DFT results

| Formula | System | Method | Remark | ε_vert(0→-1) − E_VBM(Si0.5Ge0.5) [eV] | Reorganization energy in the final charge state, q = 0 → -1 [eV] | Total mass-weighted displacement, 0/-1 [amu^½ Å] |
|---|---|---|---|---|---|---|
| interstitial H near the interface of SiO2 on Si0.5Ge0.5(001) strained to Si | distance to interface 2 = 1.1 Å, in a-SiO2, CN(O) = 1 at q = +1, CN(Si) = 1 at q = -1 | hybrid DFT (HSE06) | one site in one model; its rebonding leaves an atom further out short of a bond; this method missed its lab check; includes rebonding | 0.65 | 0.35 | 3.9 |